DFT results

Pt2S2SeTe [P3m1, #156], neutral missing S atom (v_S) (site 4 of 4), 36 atoms per supercell / r2SCAN+D3(BJ) / DOS near EF (about ±0.4 eV) 0.209 states/eV per atom
ScHf2TaC4 [P2/m] / AM05 / DOS near EF (about ±0.4 eV) 0.161 states/eV per atom
Ru3CuAl4 [P4/mmm, #123], neutral O interstitial defect (O_i), 32 atoms per supercell / r2SCAN+D3(BJ)-ATM / DOS near EF (about ±0.4 eV) 0.385 states/eV per atom
Hf3TiSe6Te2 [P2/m, #10] / rVV10 / DOS near EF (about ±0.4 eV) 0.346 states/eV per atom
YRuIrB2 [I-4m2, #119], Ag dopant on a Ru site (Ag_Ru), sublattice concentration 1/5 / GGA-PBEsol / DOS near EF (about ±0.4 eV) 0.344 states/eV per atom
CoPd [P3m1, #156] / LDA (VWN) / DOS near EF (about ±0.4 eV) 1.107 states/eV per atom / near-EF spin polarization -45.02 % / largest local spin magnetic moment μ_spin 1.836 μ_B [measured: CoPd (phase not stated): ordered moment 2 μB (for Co, neutron diffraction)]
Fe2PtNi6 [C2/m, #12] / r²SCAN / DOS near EF (about ±0.4 eV) 0.826 states/eV per atom / near-EF spin polarization -65.69 % / largest local spin magnetic moment μ_spin 3.137 μ_B
La3CuN3 [P4/mmm], neutral La vacancy (6-fold site), 28-atom cell / LDA / DOS near EF (about ±0.4 eV) 0.178 states/eV per atom
RuIr3Si2 [Pmc21, #26], Ni dopant on a Si site (Ni_Si) (10-fold site), doped with 12.5% nickel / r²SCAN / DOS near EF (about ±0.4 eV) 0.615 states/eV per atom
TiMoSiC3 [P3m1, #156], neutral C-on-Si antisite (C_Si) (site 1 of 2), 48 atoms per supercell / r²SCAN / DOS near EF (about ±0.4 eV) 0.224 states/eV per atom
WSe6ICl6 [P-1, #2], neutral missing Se atom (v_Se) (site 3 of 3), 28 atoms per supercell / rMS-RPBEl / DOS near EF (about ±0.4 eV) 0.589 states/eV per atom
Mg2Sc2Au2AgZn [P-4m2, #115], neutral Zn-on-Ag antisite (Zn_Ag), 32 atoms per supercell / GGA-PBEsol / DOS near EF (about ±0.4 eV) 0.510 states/eV per atom
Hf3ZrN [Pm-3m] / GGA-PBEsol / DOS near EF (about ±0.4 eV) 0.809 states/eV per atom
CsCl-type CoSi [Pm-3m, #221] / LDA / DOS near EF (about ±0.4 eV) 0.882 states/eV per atom / largest local spin magnetic moment μ_spin 0.001 μ_B / near-EF spin polarization -6.99 %
Ti8C5 [R-3m, #166], Si dopant on a C site (Si_C) (site 3 of 3), sublattice concentration 1/10 / MS1 (remark: doubtful: the average over energy may be far from the value at the Fermi level itself, and can even change the other way) / DOS near EF (about ±0.4 eV) 0.494 states/eV per atom
Ta5Nb2C7 [R-3m, #166], vanadium dopant on a Ta site (site 2 of 3), doped with 6.67% vanadium / r²SCAN / DOS near EF (about ±0.4 eV) 0.334 states/eV per atom